| compound | space group | case | method | remark | conduction-band effective mass [m_0] |
|---|---|---|---|---|---|
| indium aluminum antimonide (InAl₅Sb₆) | No. 6 | (001) in-plane biaxial strain of +1% | DFT (PBEsol) | doubtful: the result may have an error that comes from the set-up or the analysis | 0.15 |
| silver vanadium telluride (Ag₃VTe₄) | No. 215 | - | r2SCAN meta-GGA | doubtful | 3.16 |
| C₂₂I₁₄ | No. 12 | - | r²SCAN+rVV10 | - | 0.63 |
| C₈H₁₂O₄ | No. 2 | - | DFT-LDA | doubtful | 4.49 |
| α-silver gallate | - | (0001) in-plane biaxial strain of +0.75% | GLLB-SC | - | 0.35 |
| strontium zincate | No. 166 | (101̄0) in-plane biaxial strain of +2% | AM05 | - | 0.50 |
| CuNCO | No. 8 | +2.4% [010] uniaxial strain | DFT (PBEsol) | - | 1.42 |
| C₆H₉InF₃NO | No. 14 | - | DFT-LDA | doubtful | 6.43 |